## Ga5Co4Mn3 [P2/m, No. 10]
DFT (r2SCAN) results
bulk modulus: 131 GPa

## WZr2Se7 [P1, No. 1]
r²SCAN+rVV10 results
density: 6.24 g/cm³
energy above competing phases: 84 meV/atom
cohesive energy: 5.00 eV/atom

## Mn2V3C2 [I4/mmm, No. 139]
DFT (r2SCAN) results
bulk modulus: 171 GPa

## AlFe2Sb [P3m1, No. 156]
r²SCAN+rVV10 results
remark: the magnetic order is undecided
magnetic moment: 0.00 μB per atom

## BaRh2Si2 [I4/mmm], compare: structure
LDA against the same structure relaxed again results
energy in LDA above the lower structure in its try's report: 12 meV per atom

## RuWHf [P4mm, No. 99]
DFT (r2SCAN) results
volume: 16.6 Å³ per atom

## Y2Cu3 [Cmcm]
DFT (r2SCAN) results
bulk modulus: 77 GPa

## InScSe3 [Fddd, No. 70]
r²SCAN+rVV10 results
density: 5.26 g/cm³
energy above competing phases: 61 meV/atom
cohesive energy: 4.26 eV/atom

## Hf6Ge [P1]
DFT (r2SCAN) results
volume: 21.1 Å³ per atom

## Cu3NiO5 [P-1]
hybrid DFT (HSE06) results
calculated band gap: 1.03 eV

## CdPd2Fe [P4/mmm, No. 123]
DFT (r2SCAN) results
magnetic moment: 0.00 μB per atom

## Tc2CrLiO6 [R3, No. 146]
r²SCAN+U results
largest atomic moment: 2.41 μB
magnetisation: 0.34 T
lead of parallel spins over the best other order: -141 meV per magnetic atom

## NbAgF6 [Fm-3m, No. 225]
DFT (r2SCAN) results
shear modulus: 5.2 GPa
Young's modulus: 14.6 GPa

## PtTi3P2 [P-6m2, No. 187]
r²SCAN+rVV10 results
density: 6.94 g/cm³
energy above competing phases: 226 meV/atom
cohesive energy: 5.67 eV/atom
states at Fermi level: 0.65 per eV per atom

## IrO3F [P-1, No. 2]
r²SCAN+rVV10 results
volume: 12.4 Å³ per atom

## NiHgO2 [R-3m, No. 166]
r²SCAN+U results
formation energy: -0.84 eV per atom